[PBEsol+D3(BJ)] InGa2AlAs2P2 (space group Pm), 2 + 2 superlattice: hole mass (harmonic mean over directions) = 0.169 m_e
[DFT (PBE)] tetragonal Ca₂TeSe (space group P4/mmm, tetragonal), 1 + 1 superlattice: hole mass (harmonic mean over directions) = 0.331 m_e